diamond cubic Si in Fd-3m, Pt on Si's site next to interstitial H, charge -1, C1 but nearly Cs symmetry, local vibrational mode: the 3rd highest of 3, a bend or wag of H across its bond to Pt by r²SCAN (remark: the ground state's spin is unsure) => harmonic isotope shift for ²⁸Si → ³⁰Si at a nearby Si atom -1.2 1/cm
α-quartz silicon(IV) oxide in P3221, F-B pair (FO–BSi), charge 0, C1 symmetry, local vibrational mode: the 3rd highest of 5, in a phonon gap by r²SCAN (remark: its lab check passed, but had no case like this) => isotopic shift Δν in the harmonic approximation (¹⁰B relative to ¹¹B at the B atom of the defect) 7.2 1/cm
4H-carborundum in P63mc, interstitial Si (Si_i), 4H polytype, charge 0, Cs symmetry, local vibrational mode: the 4th highest of 4 found about its light atoms, mostly of atoms other than the defect's Si, in a phonon gap by r²SCAN (remark: its lab check passed, but had no case like this; further local modes may be missing) => harmonic vibrational frequency shift on substituting ³⁰Si for the defect's ²⁸Si -0.5 1/cm
wurtzite GaN in P63mc, B on Ga's site next to interstitial H, charge +1, Cs symmetry, local vibrational mode: the 7th highest of 13 by r²SCAN (remark: may lie within the host's longitudinal optical band) => isotopic shift Δν in the harmonic approximation (¹⁰B relative to ¹¹B at the B atom of the defect) 20.0 1/cm
wurtzite AlN in P63mc, Ge on Al's site next to Si on Al's site, charge 0, Cs symmetry, local vibrational mode: the only one, mainly a stretch of N-Si by r²SCAN => harmonic vibrational frequency shift on substituting ³⁰Si for the defect's ²⁸Si -4.5 1/cm, harmonic wavenumber shift Δν for ¹⁵N-for-¹⁴N substitution at one nitrogen atom 1.71 Å from the defect's silicon -21.1 1/cm
beta-trisilicon tetranitride, Hf-C pair (HfSi–CSi), charge +1, C1 symmetry, local vibrational mode: the highest of 3, mainly a stretch of N-C by r²SCAN => harmonic isotope shift ν(¹³C) − ν(¹²C) for substitution of the defect C atom -32.7 1/cm, harmonic wavenumber shift Δν for ¹⁵N-for-¹⁴N substitution at one nitrogen atom 1.35 Å from the defect's carbon -11.9 1/cm
monoclinic HfO2 in P21/c, interstitial H next to interstitial O, charge +1, at a 3-fold site of O, C1 symmetry, local vibrational mode: the 3rd highest of 4, mainly a stretch of O-O by r²SCAN (remark: its lab check passed, but had no case like this) => isotopic shift in harmonic frequency when the defect's ¹⁶O is replaced by ¹⁸O -24.8 1/cm, Δω_harm (¹⁶O → ¹⁸O, one O at 1.49 Å from the defect O) -24.4 1/cm
Ge (germanium), Si-N pair (SiGe–NGe), at the measured lattice, charge +1, C3v symmetry, local vibrational mode: the 2nd highest of 4, shared by the defect's N and Si, 2-fold degenerate by r²SCAN => harmonic vibrational frequency shift on substituting ³⁰Si for the defect's ²⁸Si -6.3 1/cm, isotopic shift in harmonic frequency on replacing the defect's ¹⁴N with ¹⁵N -5.5 1/cm
sapphire (aluminum(III) oxide), H-Mg pair (H_i–Mg_Al), charge 0, C1 symmetry, local vibrational mode: the highest of 3, mainly a stretch of O-H by r²SCAN (remark: rough, as the stretch pulls hard on its neighbours) => H→D isotope shift of the defect's harmonic vibrational frequency -836.2 1/cm, harmonic H/D frequency ratio with the defect's H replaced by D 1.371, harmonic wavenumber shift Δν for ¹⁸O-for-¹⁶O substitution at one oxygen atom 1.00 Å from the defect's hydrogen -10.4 1/cm
HfZrO4 in Pc, Y on Hf's site next to interstitial H, polar orthorhombic phase, Hf and Zr in alternate (001) planes, charge -2, C1 symmetry, local vibrational mode: the 2nd highest of 3 by r²SCAN => H→D isotope shift of the defect's harmonic vibrational frequency -321.2 1/cm, harmonic H/D frequency ratio with the defect's H replaced by D 1.366
InGaZnO4 in P2/m, Si on Ga's site, Ga and Zn ordered in rows, charge +1, Cs symmetry, local vibrational mode: the 4th highest of 4 by r²SCAN (remark: its lab check passed, but had no case like this) => harmonic vibrational frequency shift on substituting ³⁰Si for the defect's ²⁸Si -6.2 1/cm
monoclinic ZrO2 in P21/c, interstitial H, charge -1, C1 symmetry, local vibrational mode: the highest of 3 by r²SCAN => H→D isotope shift of the defect's harmonic vibrational frequency -408.2 1/cm, harmonic H/D frequency ratio with the defect's H replaced by D 1.393
β-gallium sesquioxide in C2/m, O-H pair (O_i–H_i), charge -1, C1 but nearly Cs symmetry, local vibrational mode: the 3rd highest of 5, a bend or wag of H across its bond to O by r²SCAN => isotopic shift in harmonic frequency when the defect's ¹⁶O is replaced by ¹⁸O -1.8 1/cm
zircon-type hafnium(IV) silicate, F-B pair (FO–BSi), charge 0, Cs symmetry, local vibrational mode: the 3rd highest of 3, in a phonon gap by r²SCAN (remark: its lab check passed, but had no case like this) => isotopic shift Δν in the harmonic approximation (¹⁰B relative to ¹¹B at the B atom of the defect) 17.2 1/cm, harmonic wavenumber shift Δν for ¹⁸O-for-¹⁶O substitution at one oxygen atom 1.39 Å from the defect's boron -7.7 1/cm
c-diindium trioxide, vacancy-N pair (VIn–NO), charge +2, C1 symmetry, local vibrational mode: the 2nd highest of 3 found about its light atoms, an asymmetric O-N-O stretch by r²SCAN (remark: its lab check passed, but had no case like this; the defect has a further local mode, which wasn't calculated) => isotopic shift in harmonic frequency on replacing the defect's ¹⁴N with ¹⁵N -26.0 1/cm, harmonic wavenumber shift Δν for ¹⁸O-for-¹⁶O substitution at one oxygen atom 1.27 Å from the defect's nitrogen -19.2 1/cm